Calculated properties

β-MgAgSb | WC (remark: without LO-TO splitting) | top zone-centre optical mode: 221 1/cm
LiPbF3 (space group R3m) | GGA-PBEsol (remark: without LO-TO splitting) | top zone-centre optical mode: 423 1/cm
KLiCdSe2 (space group I-4m2) | GGA-PBEsol | formation energy from the elements: -1.01 eV atom⁻¹
Zr2Ti3Ir (space group R-3m) | rev-vdW-DF2 | calculated band gap: 0.00 eV
CsRbNa2S2 (space group P4mm) | r2SCAN+D3(BJ) | static dielectric constant: 7.9
Ga4BSb5 (space group Imm2) | N12 (remark: doubtful: it includes the strain energy of another functional's geometry) | formation energy from the elements: 0.02 eV atom⁻¹
Hf2TaC2N (space group I4mm) | GGA-PBEsol | volumetric mass density: 13.85 g/cm^3 | nearest-neighbor distance averaged over all atoms: 2.237 angstrom | cell parameter a: 3.185 angstrom | unit cell dimension c: 13.62 angstrom | mean distance between the tantalum site and the 6 closest atoms: 2.251 angstrom
CoNi3Cu2Sn2 (space group Fmmm) | GGA-PBEsol | formation energy from the elements: -0.11 eV atom⁻¹
TaNbCo2Ge2 (space group P-4m2) | HSE | calculated band gap: 1.71 eV
BaSr2CaSe4 (space group P2/m) | HSE | minimum first-shell coordination distance d_min of Sr: 3.091 angstrom | longest center-to-vertex distance in the Sr coordination polyhedron: 3.201 angstrom
Au4Ag2ZnCd (space group I4/mmm), +2% [110] uniaxial strain | r²SCAN | atomic volume: 17.3 Å^3/atom
HfSe2 (space group R-3m), pressure: 1 GPa | DFT-LDA | atomic volume: 23.3 Å^3/atom
Mg2Zr2Al (space group I4/mmm) | r2SCAN+rVV10+SOC | atomic volume: 21.0 Å^3/atom
PdRhIn2 (space group P4/mmm) | HSE | average DOS within approximately ±0.2 eV of the Fermi level: 0.366 states/eV per atom | average band velocity magnitude at EF: 6.467 10⁵ m/s
CsAcSSe (space group R3m) | r²SCAN | atomic volume: 37.2 Å^3/atom
ScSe (space group F-43m) | MS-PBEl | formation energy from the elements: -1.28 eV atom⁻¹